Computed values

Q: What does DFT-HSE06 give for a neutral Ga-on-Al antisite in Ga3AlNAs3 [Pmm2] (32-atom cell)?
A: The calculated largest energy gap near the Fermi level is 0.622 eV and the calculated gap between the highest occupied and lowest unoccupied levels is 0.622 eV.

Task: estimate the DFT-r2SCAN result for a sulfur substitutional on nitrogen (S_N) (site 2 of 2) in Ga7N2P2As3 [P1, #1] (1 out of 4).
Answer: calculated largest energy gap near the Fermi level 0.653 eV and calculated gap between the highest occupied and lowest unoccupied levels 0.000 eV

Q: What does AM05 give for strontium aluminum niobate [Fm-3m, #225]?
A: The calculated largest energy gap near the Fermi level is 2.997 eV and the calculated gap between the highest occupied and lowest unoccupied levels is 2.997 eV.

Q: What does HISS give for an antimony substitutional on platinum (Sb_Pt) in a sheet of MnPt3O8 (1 out of 9) (remark: doubtful: the cell may not be fully relaxed)?
A: The calculated largest energy gap near the Fermi level is 1.236 eV, the calculated gap between the highest occupied and lowest unoccupied levels is 1.236 eV and the maximum local spin moment is 3.487 μ_B.